Calculations on IrPt<sub>3</sub>Si<sub>4</sub> (#6) with DFT-r2SCAN yield an elastic stiffness constant C<sub>46</sub> of -4.7 GPa. Calculations on Na4SrGe2Se6 (C2) with r2SCAN+SOC yield a SOC-induced valence-band spin splitting of 12 meV and a magnitude of the conduction-band spin splitting of 2 meV. With DFT-r2SCAN, we obtain for Rh<sub>8</sub>AuB<sub>5</sub> (#12) a real relative permittivity (n² − k²) at 633 nm of -3.7 and an ε″(633 nm) of 16. With r2SCAN+rVV10, we obtain for PdP4F12 (I-43m) an avg. Bader charge (Pd) of -0.22 e, an avg. Bader charge (P) of 2.51 e and an avg. Bader charge (F) of -0.82 e.